First-principles data

DFT (r2SCAN) run on Hf₂P₃Si in P4̄m2 finished: maximum ρλ over the transport axes = 73.9 ×10⁻¹⁶ Ω m²
DFT (r2SCAN) run on Au₂SnZr in I4/mmm finished: maximum ρλ over the transport axes = 13.7 ×10⁻¹⁶ Ω m²